Calculated properties

tetragonal ZnAu6Mo (P4/mmm)
functional: DFT (r2SCAN)
net moment: 0.45 μB/atom

tetragonal FeCuBaYO5 (P4mm)
functional: r²SCAN-L
remark: not the ground state
net moment: 0.53 μB/atom

tetragonal PdCoNbSi2 (I-4m2)
functional: DFT-LDA
net moment: 0.04 μB/atom

RuAg3 (P-6m2)
functional: HISS
remark: doubtful
net moment: 0.44 μB/atom

rhombohedral NiO (R-3m), -1.5% uniaxial strain along [11-20]
functional: WC+U
net moment: 0.00 μB/atom

K3MgCoBiO6 (C2)
functional: DFT (r2SCAN)
net moment: 0.25 μB/atom

ZrCoPtZn (F-43m)
functional: hybrid DFT (HSE06)
net moment: 0.25 μB/atom

Ba2RuInO6 (Fm-3m), +1.5% biaxial strain in the (111) plane
functional: DFT-LDA
remark: not the ground state
net moment: 0.30 μB/atom

hexagonal ZnCoLa (P-6m2), on the lattice of LaIrZn
functional: WC
net moment: 0.00 μB/atom

tetragonal PtCo2Mn (P4/mmm)
functional: DFT (PBEsol)
net moment: 0.69 μB/atom

orthorhombic Ga4HgZnAg2Pr2 (C222)
functional: PBEsol+SOC
net moment: 0.43 μB/atom

cubic HfMnF6 (Fm-3m)
functional: MGGAC
net moment: 0.63 μB/atom